Calculated properties

* FeTeSe (space group P2/m): DFT-r2SCAN elastic constant (C11) 95.1 GPa, elastic constant (C12) 37.4 GPa, elastic constant (C13) 29.5 GPa, elastic constant (C22) 75.6 GPa, elastic constant (C23) 29.7 GPa, elastic constant (C33) 100 GPa
* ZrNb3Ru4 (space group Pmmm), 99Ru Mössbauer spectrum: DFT-r2SCAN mean isomer shift against Ru metal 0.01 mm/s